Simulation summary

Within PBEsol on HSE06 geometries, Ge on the Al site ($\mathrm{Ge_{Al}}$) in α-Al$_{2}$O$_{3}$ (charge 0, spin 1/2, about C3 symmetry, nucleus: Al with 6 O at 1.84 to 1.98 Å, 2.85 Å from the atom with the most spin, mean of 3 alike) (remark: this charge is never the stable one; the isotropic part lacks core polarization) is found to have an isotropic hyperfine parameter a for ²⁷Al of -3.85 MHz and a ²⁷Al dipolar hyperfine coupling b (A$_{∥}$ = a$_{iso}$ + 2b) of 0.43 MHz. Cl on the N site ($\mathrm{Cl_{N}}$) in wurtzite AlN [P6$_{3}$mc] (charge -1, spin 1/2, about Cs symmetry, nucleus: Al with 3 N at 1.88 to 1.97 Å and 1 Cl at 2.36 Å, 2.94 Å from the atom with the most spin, mean of 2 alike) was studied in hybrid DFT (HSE06) (remark: the isotropic part lacks core polarization), where its isotropic hyperfine parameter a for ²⁷Al equals 218 MHz and its ²⁷Al dipolar hyperfine coupling b (A$_{∥}$ = a$_{iso}$ + 2b) equals 16.9 MHz.